DFT results

TiPd2Ag(100) [Pmmn], 4.6-Å-thick slab
functional: DFT (PBE)
work function: 4.8 eV

MoSSe [Pnma], freestanding sheet, 4-layer
functional: CHGNet 0.3.0+D3(BJ) (machine-learned potential)
cleavage energy: 0.5 J/m2

CsHg2 [Fd-3m]
functional: r2SCAN meta-GGA
lattice constant a: 9.532 Å

NbW3Se8 [P-6m2], S substituting for Se (site 2 of 4), 1 in 24
functional: optB88-vdW
remark: doubtful: it includes the strain energy of another functional's geometry
substitution energy: -0.7 eV

InGaSeTe, freestanding sheet
functional: DFT (PBEsol)
calculated widest gap near the Fermi level: 0.412 eV
calculated gap between filled and empty levels: 0.412 eV

WGeSi, (010) slab, t_film ≈ 8 Å, surface ∥ parent {001}_tet, C replacing the outermost Ge
functional: DFT-LDA
work function: 4.8 eV

tetragonal BiOBr [P4/nmm], sheet, 1 layer
functional: LDA (VWN)
calculated smallest direct gap: 2.788 eV
measured: bulk BiOBr (P4/nmm): smallest direct gap 3.0 eV (293 K, optical absorption)

WSeTe [P63mc], substitutional P on the Se site, 1/8 substitution
functional: r²SCAN+D3(BJ)
calculated widest gap near the Fermi level: 0.413 eV
calculated gap between filled and empty levels: 0.000 eV